awaruite (FeNi3), (111) surface plane, 4.0 Å thick layer / CHGNet 0.3.0 (machine-learned potential) / surface energy 1.50 J m⁻²
α-cristobalite silica(001) surface [P41212, no. 92], 10.6 Å thick layer / MACE-MPA-0 (machine-learned potential) / surface energy 1.89 J m⁻²; vs measured: SiO2 (phase not stated): mean surface energy = 0.287 J/m²
Sc3Pb [I4/mmm], (100) surface, 6.5 Å film / PBEsol / surface energy 1.25 J m⁻²
rhombohedral ordered Ga0.6Al0.4As0.8Sb0.2(11-20) surface [R3m, no. 160], 6.1 Å thick layer / PBEsol / surface energy 0.69 J m⁻²
CuPt-ordered In2PAs [R3m], (11-20) surface, 8.5 Å film / r²SCAN / surface energy 0.62 J m⁻²
rhombohedral yttrium orthoaluminate (YAlO3) [R-3c, no. 167], (11-20) surface plane, 8.0 Å thick layer / r²SCAN / surface energy 1.52 J m⁻²
trigonal AlCaAs(11-20) surface [P3m1, no. 156], 9.9 Å thick layer / PET-MAD-S 1.6 (machine-learned potential) / surface energy 0.80 J m⁻²
Ruddlesden–Popper TiLaKO4(100) surface, 7.6 Å thick layer / PBEsol / surface energy 0.84 J m⁻²
RuNiGeSi [P21/m], (001) surface, 19.4 Å film / optB86b-vdW (remark: doubtful: it includes the strain energy of another functional's geometry) / surface energy 1.77 J m⁻²
Ta2O5 [Cmmm], (010) surface, 19.7 Å film / PBE / surface energy 0.60 J m⁻²
tetragonal Cu2ThGe2(100) surface [I4/mmm, no. 139], 4.1 Å thick layer / PBEsol / surface energy 1.55 J m⁻²
rock-salt ZnO [Fm-3m], (110) surface, 9.0 Å film / PBEsol+D3(BJ) / surface energy 2.44 J m⁻²
B2 FeTi(110) surface, 4.1 Å thick layer / WC (remark: doubtful: it includes the strain energy of another functional's geometry) / surface energy 2.65 J m⁻²
orthorhombic AlRu3(010) surface [Immm, no. 71], 6.5 Å thick layer / optB88-vdW (remark: doubtful: it includes the strain energy of another functional's geometry) / surface energy 2.19 J m⁻²
orthorhombic Ti2TaC3(010) surface [Immm, no. 71], 4.4 Å thick layer / PET-MAD-S 1.6 (machine-learned potential) / surface energy 2.02 J m⁻²
orthorhombic WTa2Si6(001) surface [C222, no. 21], 6.5 Å thick layer / r²SCAN (remark: doubtful: it includes the strain energy of another functional's geometry) / surface energy 2.37 J m⁻²